{"formula": "BaSr3O4", "sg": "Pm-3m", "xc": "PBE0", "computed min. direct gap [eV]": 4.65, "ρ [g/cm3]": 5.29, "energy relative to the most stable decomposition products [meV per atom]": 40}
{"formula": "monoclinic Ag2HgS2", "sg": "C2/m, #12", "xc": "r2SCAN+rVV10", "bulk modulus B [GPa]": 31}
{"formula": "(010)-oriented orthorhombic Mn5GeSi2 surface", "sg": "Amm2, #38", "xc": "r2SCAN+rVV10", "surface formation energy [J/m^2]": 2.0}
{"formula": "hexagonal GdCl3", "sg": "P6_3/m, #176", "xc": "r2SCAN+U, at the ground state's structure", "estimated depth of the Ce³⁺ 5d level below the conduction band edge [eV]": 0.21}
{"formula": "CsAgZrTe3", "sg": "P21/m", "case": "(10-1) surface", "xc": "r2SCAN+rVV10", "ionization potential (IP) [eV]": 1.9}
{"formula": "orthorhombic Sr8Cu7MgF32", "sg": "Immm, #71", "xc": "r2SCAN+U", "average volume per atom [Å³/atom]": 14}
{"formula": "HgP2", "sg": "P63/mmc", "xc": "optB86b-vdW", "ρ [g/cm3]": 6.41, "energy relative to the most stable decomposition products [meV per atom]": 23}
{"formula": "InVO4", "sg": "I-4", "xc": "r2SCAN+rVV10", "ρ [g/cm3]": 3.06, "energy relative to the most stable decomposition products [meV per atom]": 215, "cohesive energy [eV per atom]": 5.26, "observed": "InVO4 (phase not stated): density = 4.61 g/cm³ (crystalline phase)"}
{"formula": "Ga3SiCN3", "sg": "Pmn21", "case": "ion: Cu, by: interstitial, directions: 1", "xc": "a search for hops corrected in HSE06 (with a learned potential, which alone relaxed some or all structures)", "copper interstitial migration energy along the most favorable pathway (HSE06) [eV]": 0.928}
{"formula": "NiAs-type VP", "sg": "P6_3/mmc, #194", "xc": "r2SCAN", "bulk modulus B [GPa]": 122}
{"formula": "(001)-oriented orthorhombic Ca2MoO4 surface", "sg": "Pbca, #61", "xc": "r2SCAN+U", "surface formation energy [J/m^2]": 0.9}
{"formula": "monoclinic GaTa3O9", "sg": "C2/c, #15", "xc": "HSE06 with spin-orbit coupling where it matters, at 300 K", "conduction-band DOS effective mass from HSE06 [m_0]": 3.43}
{"formula": "TbCu2Ga2", "sg": "P4/nmm", "xc": "r2SCAN", "equilibrium crystal shape (ECS) elongation": 1.01, "Wulff shape flatness": 1, "dominant facet family's share of the equilibrium crystal shape (ECS) area [%]": 39, "area-weighted mean surface energy from the Wulff construction [J/m^2]": 1.38, "nanoparticle formation energy (size 5 nm) [eV per atom]": -0.312, "Wulff crystal sphericity": 0.96}
{"formula": "(001)-oriented tetragonal Zr4CuGe surface", "sg": "P4/mcc, #124", "xc": "r2SCAN", "work function Φ [eV]": 4.1}
{"formula": "(021)-oriented monoclinic Th3OsTe2 surface", "sg": "C2/m, #12", "xc": "r2SCAN+rVV10", "surface formation energy [J/m^2]": 1.1}
{"formula": "FeNiCuGe2", "sg": "Pmma", "xc": "r2SCAN", "ρ [g/cm3]": 8.18, "energy relative to the most stable decomposition products [meV per atom]": 40, "cohesive energy [eV per atom]": 4.28, "D(EF) [per eV per atom]": 0.39}
{"formula": "orthorhombic Cu24Al7Pb", "sg": "Imm2, #44", "xc": "LDA", "average volume per atom [Å³/atom]": 12}
{"formula": "tetragonal In2GeSe", "sg": "I-42d, #122", "xc": "HSE06", "computed bandgap [eV]": 0.5}
{"formula": "triclinic Hf7Ti16IrO48", "sg": "P1, #1", "xc": "r2SCAN", "remark": "the magnetic order is undecided", "magnetic moment per atom [Bohr magnetons per atom]": 0.0}
{"formula": "Ta3B2", "sg": "P4/mbm", "xc": "PBEsol", "average volume per atom [Å³/atom]": 12}
{"formula": "(103)-oriented tetragonal Sr2GaTaO6 surface", "sg": "I4/m, #87", "xc": "r2SCAN", "surface formation energy [J/m^2]": 1.4}
{"formula": "rhombohedral RbSbF6", "sg": "R-3, #148", "xc": "r2SCAN+rVV10", "magnetic moment per atom [Bohr magnetons per atom]": 0.0}
{"formula": "monoclinic Sr(N3)Cl", "sg": "P2_1/m, #11", "xc": "r2SCAN", "enthalpy of formation [eV per atom]": -1.0}
{"formula": "(201)-oriented monoclinic Nb2O3 surface", "sg": "C2/c, #15", "xc": "r2SCAN", "surface formation energy [J/m^2]": 1.7}
{"formula": "rhombohedral Hf2V2C3", "sg": "R-3m, #166", "case": "neutral C vacancy (Vac_C)", "xc": "r2SCAN", "change in total supercell magnetisation on introducing a vacancy [μB]": 0.00}
{"formula": "orthorhombic ZnAlAsSe", "sg": "I2_12_12_1, #24", "xc": "HSE06", "magnetic moment per atom [Bohr magnetons per atom]": 0.0}
{"formula": "trigonal NaSr17Cu18P18", "sg": "P-3m1, #164", "xc": "r2SCAN", "magnetic moment per atom [Bohr magnetons per atom]": 0.0}
{"formula": "Y2RhGa", "sg": "Fm-3m", "xc": "r2SCAN", "shear modulus of elasticity [GPa]": 33, "Young modulus [GPa]": 88}
{"formula": "triclinic (NO2)8Rh(AsF6)7F6", "sg": "P-1, #2", "xc": "r2SCAN+rVV10", "ρ [g/cm3]": 3.29, "energy relative to the most stable decomposition products [meV per atom]": -3, "cohesive energy [eV per atom]": 3.56}
{"formula": "Tc2FeSi", "sg": "Pmn21", "xc": "r2SCAN", "remark": "the magnetic order is undecided", "maximum magnetic moment on an individual atom [μB]": 2.47, "volume magnetization μ0M [T]": 0.00, "abs((N_↑ − N_↓)/(N_↑ + N_↓)) at EF [%]": 0.00}
{"formula": "wulfenite (PbMoO4)", "sg": "I4_1/a, #88", "xc": "r2SCAN+rVV10", "shear modulus of elasticity [GPa]": 28, "Young modulus [GPa]": 75, "observed": "shear modulus = 25.05 GPa (298 K, Hill average from single-crystal elastic constants, ultrasonic pulse), Young's modulus = 66 GPa"}
{"formula": "MgZn3Te4", "sg": "P-4m2", "case": "(113) surface", "xc": "r2SCAN+rVV10", "surface formation energy [J/m^2]": 0.5}